PBEsol run on LiBaAs (lithium barium arsenide) (P4/nmm, No. 129) finished: volume = 25.4 Å³ per atom
PBEsol run on NOZr3 (R-3, No. 148) finished: lowest optical phonon at the zone centre (negative if imaginary) = 138.4 cm⁻¹, resistivity from phonons at 300 K (in the basal plane) = 87.19 μΩ cm, resistivity from phonons at 300 K (along c) = 46.60 μΩ cm, electron-phonon coupling constant λ = 0.557, electrons' mean free path at 300 K = 2.881 nm
r2SCAN+SOC run on AsNb5P5Ta (Imm2, No. 44) (remark: doubtful: it includes the strain energy of another functional's geometry) finished: formation energy = -1.04 eV per atom
rigid-ion Morse (force field) run on BaZrO3 (I4/mcm), +4.5% shear strain between [110] and [001] (remark: doubtful) finished: energy relative to the unstrained cell = 7.758 meV/atom, shear stress = 3.748 GPa
LDA run on BaGeN2 (P4/nmm, No. 129) finished: volume = 14.9 Å³ per atom
PET-MAD-S 1.6 (machine-learned potential) run on intermetallic HfGaAl (Pmma, No. 51) finished: bulk modulus = 108 GPa
r2SCAN-L run on Y2ZnSi (yttrium zinc silicide) (Amm2, No. 38), on the lattice of Y2ZnAl finished: density of states within about 0.2 eV of the Fermi level = 1.091 states/eV per atom, mean Fermi velocity = 2.510 10⁵ m/s
LDA run on BaIrRhB2 (I-4m2) finished: formation energy = -0.56 eV per atom
PBE0-1/3 run on Al3AsGaSb3 (Pmm2, No. 25), +1.5% biaxial strain in the (100) plane, other dimensions held finished: computed smallest direct gap = 2.263 eV, energy relative to the unstrained cell = 5.763 meV/atom, mean in-plane stress, positive in tension = 2.183 GPa
PBEsol run on CePdP (cerium palladium phosphide) (P63/mmc, No. 194) finished: formation energy = -1.20 eV per atom
r²SCAN run on YInAl2N4 (yttrium indium aluminum nitride) (I-4, No. 82) (remark: without LO-TO splitting) finished: highest zone-center phonon frequency = 692 cm⁻¹
r²SCAN run on Br2GeI4In2Pb (Cm, No. 8) finished: volume = 39.3 Å³ per atom
PBEsol run on MgS3Se2Zn4 (R3m, No. 160) finished: formation energy = -0.87 eV per atom
LDA run on RuMnTe4 (P2/m) finished: net magnetic moment = 0.48 μB per atom
PBEsol run on AlAsIn3P3 (Amm2, No. 38), -1.2% biaxial strain in the (010) plane (remark: doubtful) finished: mean electronic relative permittivity = 10.77, long-wavelength refractive index (mean over directions) = 3.281
r²SCAN run on BiO2 (C2/c), -1.6% uniaxial strain along [100] finished: longest distance from Bi to its first shell of neighbours = 2.312 Å, mean transverse strain = 0.406 %
GAM run on chalcopyrite zinc germanium diphosphide finished: formation energy = -0.12 eV per atom [experimental value: formation enthalpy -96.7 kJ/mol]
LDA run on germanium diphosphide (Pa-3, No. 205) finished: density of states within about 0.4 eV of the Fermi level = 0.276 states/eV per atom
HSE06 run on Cd4HgSe5 (R3m), at 4 GPa finished: computed band gap = 1.08 eV
PBEsol run on ZnCd3STe3 (R3m) finished: computed band gap = 0.26 eV
r²SCAN run on Cu4GaLa2SnZn2 (C222, No. 21) (remark: without LO-TO splitting) finished: highest zone-center phonon frequency = 209 cm⁻¹
r2SCAN+rVV10 run on ZrZnNi4 (F-43m), at 2.5 GPa finished: computed band gap = 0.00 eV
LDA run on titanium monosilicide (P4/mmm, No. 123), on the lattice of TiAl (remark: doubtful) finished: mean Fermi velocity = 4.514 10⁵ m/s
BEEF-vdW run on AlZn3GaSe6 (aluminum zinc gallium selenide) (R3m, No. 160) finished: formation energy = -0.64 eV per atom